Simulation summary

Q: What does transition-state theory on HSE06-D3(BJ)//r²SCAN+rVV10 with a ωB97M-V cluster correction give for the etch step (*O)2SiF2 + H2S(g) → (*O)SiF2(SH) + *OH (H2S breaking the Si-O back bond; once the site has reacted with 1 HF) on amorphous SiO2 with 4.1 OH per nm² (at the Si that starts bonded to F at 1.57, F at 1.58, O at 1.60 and O at 1.61 Å, whose 1.61 Å bond breaks, 1.45 nm² cell) (remark: r2SCAN+rVV10 missed its lab check on barriers; one patch of a glass that a learned potential made; one site of one small amorphous model; the surface is metastable, as it has a lower form)?
A: The decadic logarithm of the barrier-crossing frequency per vacant site in s⁻¹ from the gas at 1 Torr and 25 °C is -23.1, the decadic logarithm of the barrier-crossing frequency per vacant site in s⁻¹ from the gas at 1 Torr and 250 °C is -12.4, the decadic logarithm of the barrier-crossing frequency per vacant site in s⁻¹ from the gas at 1 Torr and 600 °C is -6.5, the common logarithm of the rate coefficient in s⁻¹ for crossing the barrier from the adsorbed state at 25 °C is -19.5, the common logarithm of the rate coefficient in s⁻¹ for crossing the barrier from the adsorbed state at 250 °C is -6.3 and the common logarithm of the rate coefficient in s⁻¹ for crossing the barrier from the adsorbed state at 600 °C is 0.7.

Q: What does transition-state theory on RPBE//r²SCAN+rVV10 give for the etch step (*Si)SiHF2 + HCl(g) → *SiH + SiHClF2(g) (HCl breaking the last Si-Si back bond) on slab of Si(111) whose top-layer atoms are each capped with one H (simulation box with 1.15 nm² in-plane area) (remark: r2SCAN+rVV10 missed its lab check on barriers)?
A: The decadic logarithm of the barrier-crossing frequency per vacant site in s⁻¹ from the gas at 1 Torr and 25 °C is -25.7, the decadic logarithm of the barrier-crossing frequency per vacant site in s⁻¹ from the gas at 1 Torr and 250 °C is -13.8 and the decadic logarithm of the barrier-crossing frequency per vacant site in s⁻¹ from the gas at 1 Torr and 600 °C is -7.3.